Calculated properties

HSE06+SOC run on Si0.09375Ge0.90625/Si0.875Ge0.125 on Si0.375Ge0.625(001) finished: electron barrier from the first layer into the second = -0.619 eV, hole barrier from the first layer into the second = 0.566 eV, calculated first layer's gap = 0.802 eV, calculated second layer's gap = 0.750 eV
r2SCAN with HSE06 band edges run on interface between Al3Ba and amorphous hafnium silicate (remark: a learned potential made the glass; doubtful) finished: hole barrier = 5.15 eV
r2SCAN+rVV10 run on vanadium disulfide–1L tungsten diselenide interface finished: unrelaxed work of separation = 0.325 J/m², spacing = 3.33 Å, work function of the contact = 5.68 eV, change of vacuum level on adding the sheet = -0.439 eV
a dielectric-dependent hybrid+SOC run on sodium antimonate/sodium tantalate, strained to SrTiO3 (001) finished: hole barrier from the first layer into the second = -0.370 eV, calculated first layer's gap = 3.31 eV, calculated second layer's gap = 4.45 eV
r2SCAN+rVV10 run on film of Cu6Sn5(100) on titanium monosilicide (110) finished: work of separation = 2.36 J/m², shortest distance across = 2.31 Å, contact potential = 0.172 eV
r2SCAN+rVV10 with HSE06 band edges run on monoclinic gallium oxide (100) on top of SiGe(110) finished: valence offset (film less substrate) = -3.59 eV, conduction offset (film less substrate) = -0.428 eV
r2SCAN+rVV10 run on film of tin dioxide (101) on barium germanate (001) finished: work of separation = 1.37 J/m², shortest distance across = 2.13 Å, interface dipole = 2.83 eV
r2SCAN+rVV10 run on film of hafnium disulfide (0001) on Ca5P3O12F(0001) finished: work of separation = 0.308 J/m², shortest distance across = 2.98 Å, interface dipole = 0.161 eV